Simulation summary

| crystal | symmetry | case | theory | result |
|---|---|---|---|---|
| Zn<sub>3</sub>Cd<sub>4</sub>Te<sub>7</sub> | Imm2, #44 | - | HSE | a-axis length 4.502 Å; unit cell dimension b 4.502 Å; unit-cell edge length c 44.94 Å |
| YInO<sub>3</sub> (yttrium indium oxide) | P6<sub>3</sub>cm, #185 | Nb atom occupying an In lattice site, 1 of 6 replaced | HSE | a-axis length 6.286 Å; unit-cell edge length c 12.24 Å; average distance from the impurity site to the 5 nearest atoms 1.953 Å; change in average atomic volume -0.430 % |
| GeBiGaTe<sub>4</sub> | R3m, #160 | - | rev-vdW-DF2 | a-axis length 4.227 Å; unit-cell edge length c 40.21 Å; mass density 6.900 g/cc; avg. NN distance r<sub>NN</sub> 2.941 Å; average layer spacing d<sub>avg</sub> 13.40 Å |
| MgSn2O3 | C2/m | - | r²SCAN | a-axis length 9.918 Å; unit cell dimension b 5.412 Å; unit-cell edge length c 8.240 Å; mass density 5.009 g/cc; avg. NN distance r<sub>NN</sub> 2.067 Å; lattice angle β of the conventional cell 111.8 deg |